DFT results

BiVO$_3$ [Pnma], (100) slab, film 8.4 angstroms in thickness by PET-OMat-S (machine-learned potential) → specific surface energy 0.84 J/m^2
SrHSBr [P6$_3$mc], (11$\bar{2}$0) slab, film 11.7 angstroms in thickness by HSE12s (remark: doubtful: it includes the strain energy of another functional's geometry) → specific surface energy 0.32 J/m^2
Ti$_5$Te$_4$ [I4/m], (110) slab, film 14.3 angstroms in thickness by HISS (remark: doubtful: it includes the strain energy of another functional's geometry) → specific surface energy 0.36 J/m^2
PbCd4Te5 [Imm2], (100) surface, 9.2 Å film by HSE12 (remark: doubtful: it includes the strain energy of another functional's geometry) → specific surface energy 0.20 J/m^2
Pd$_2$P [Cmc2$_1$], (110) slab, film 7.9 angstroms in thickness by GGA-PBEsol (remark: doubtful: the cells may differ in a second way, such as a distortion that only some of them made, so their differences needn't come from the stated change) → specific surface energy 1.31 J/m^2
SmOs2 [P63/mmc], (10-10) surface, 4.6 Å film by PET-OMat-S (machine-learned potential) → specific surface energy 1.67 J/m^2
RhMo [P4/mmm], (110) slab, film 9.6 angstroms in thickness by PET-OMat-S (machine-learned potential) → specific surface energy 2.74 J/m^2
AlInBSb$_3$ [Imm2], (010) slab, film 8.3 angstroms in thickness by PET-MAD-S 1.6 (machine-learned potential) → specific surface energy 0.55 J/m^2
AlGaSSe$_2$ [Cc], (010) slab, film 11.5 angstroms in thickness by r2SCAN+SOC (remark: doubtful: it includes the strain energy of another functional's geometry) → specific surface energy 0.38 J/m^2
Cr$_8$N [P4$_2$/mnm], (100) slab, film 16.5 angstroms in thickness by OFR2 (remark: doubtful: it includes the strain energy of another functional's geometry) → specific surface energy 3.13 J/m^2
Pd$_3$V$_2$ [I4/mmm], (110) slab, film 7.6 angstroms in thickness by LDA (remark: doubtful: it includes the strain energy of another functional's geometry) → specific surface energy 2.87 J/m^2
Sr$_2$ZnNBi [P2$_1$/m], (010) slab, film 8.4 angstroms in thickness by GGA-PBEsol → specific surface energy 0.76 J/m^2